r²SCAN predicts that Ag2 Mg1 S4 Si1 in Fmm2, No. 42 has a median energy of optical transitions of 6.689 eV.
Hartree-Fock gives La4 O1 S1 Se4 in Amm2, No. 38 a median energy of optical transitions of 11.86 eV.
TASK gives Mo1 S1 Se1 in Pnnm, No. 58 a median energy of optical transitions of 4.336 eV.
r²SCAN gives 2H-carborundum a median energy of optical transitions of 7.978 eV.
B1WC gives Lu4 O4 Te3 in C2/m, No. 12 (remark: doubtful: the k-mesh, or the interpolation on it, may be too coarse) a median energy of optical transitions of 3.274 eV.
GGA-PBEsol predicts that BeS (beryllium monosulfide) in P42/mnm, No. 136 has a median energy of optical transitions of 7.194 eV.
HSEsol gives Ge3 Os4 Si1 in R3, No. 146 a median energy of optical transitions of 3.843 eV.
HISS gives Ag3 Al2 O6 Sc1 in C2/m, No. 12 a median energy of optical transitions of 7.522 eV.
rev-vdW-DF2 predicts that Ag1 Ga1 P2 S1 Se5 in P1, No. 1 has a median energy of optical transitions of 3.798 eV and an alloy formation enthalpy from the C2 parent compounds AgGaP2S6 and AgGaP2Se6 of 1.898 meV atom⁻¹.
HSE gives Na3AsS4 in Pmn21 a median energy of optical transitions of 7.934 eV.
LDA gives In substituting for Ga (site 3 of 3) in Al1 As1 Ga5 N5 in P3, No. 143 (doped with 20% indium) a median energy of optical transitions of 5.631 eV.
r2SCAN+rVV10 predicts that Ta2Nb2SeS11 in Pm has a median energy of optical transitions of 2.929 eV.